{"compound": "clean TiN(100) surface", "system": "surface Ti atom (bonded to 5 N, and to C of the adsorbate; 0.1 Å below the adsorbate-free surface's top heavy atom; one of 2 alike) beside intact adsorbed CF, surface concentration Γ = 0.86 nm⁻²", "method": "PBEsol ΔSCF on r²SCAN+rVV10 geometries", "remark": "its lab check passed, but had no case like this; at best metastable, as a reacted form is lower", "Ti 2p3/2 binding energy shift relative to the substrate peak [eV]": 0.05}
{"compound": "bare (101) surface of anatase TiO2", "system": "surface Ti atom (bonded to 5 O, and to N of the adsorbate; 0.7 Å below the adsorbate-free surface's top heavy atom) beside intact adsorbed NH3, surface concentration Γ = 0.86 nm⁻²", "method": "HSE06 ΔSCF on r²SCAN+rVV10 geometries", "remark": "less sure for a transition metal in a compound", "Ti 2p3/2 binding energy shift relative to the substrate peak [eV]": -0.01}